Calculated properties

## [MoO(C₂H₃O₂)(OH)₂(H₂O)₂](aq), distorted octahedral, doublet, ligand bound by 1 carboxyl O; ligand, in any protonation state: acetate
ωB97M-V/SMD//B3LYP-D4 with no outer waters results
partial charge on Mo from IAO population analysis: 1.79 e
intrinsic atomic orbital (IAO) charge of the acetato ligand: -0.59 e
IAO charge on the oxo ligand: -0.57 e
average IAO charge per hydroxide ligand: -0.46 e
IAO charge per coordinated H2O (avg.): 0.15 e
IAO charge on the most positive H: 0.444 e